Simulation summary

PET-OMat-S (machine-learned potential) gives Mg3BN3 [P4/mmm] (+2% biaxial strain in the (001) plane) a ΔE vs. the undeformed cell of 6.302 meV per atom and an average in-plane stress (tensile positive) of 4.437 GPa.

DFT-r2SCAN predicts that Zn2GaAl [C2/m] (P = 8 GPa) has a maximum first-shell Al–neighbour separation r_max of 2.735 Å and a relative volume variation of -7.688 %.

SG4 gives Mg2La3Zn [Cmmm] an E_f of -0.1 eV atom⁻¹.

GW (G0W0@HSE06) predicts that Li2PbGeCl6 [R3] has a calculated smallest direct gap of 5.994 eV.